PBE+D3(BJ) run on MgSiO₃ in #12, (100) surface plane, film 18.5 angstroms in thickness finished: IP = 7.7 eV
revPBE+D3(BJ) run on brucite-type H₂ZnO₂, 2D form, number of layers: 4 finished: IP = 3.5 eV
PBE run on In₂AlAsSb₂ in #156, (112̄0) surface plane, film 4.4 angstroms in thickness finished: IP = 4.9 eV
PBEsol run on In₃PAsSb in #44, (010) surface plane, film 6.5 angstroms in thickness finished: IP = 4.7 eV